At the r2SCAN+U level, PuCa2NaF8 (I4/mmm) shows a Pu-site μ$_{spin}$ magnitude (incl. SOC) of 4.30 μ_B and a total spin moment (SOC included) of 4.85 μB per formula unit.